Compound; Space group; Theory; Result
Sr8Ir4CoPd3; R3m; LDA; "density of states within about 0.4 eV of the Fermi level 0.751 states/eV per atom; spin polarisation near the Fermi level -19.66 %; largest spin moment on one atom 1.260 μB"
ordered TlGaSe1.5S0.5; Fmm2; LDA; hole mass (harmonic mean over directions) 0.631 m_e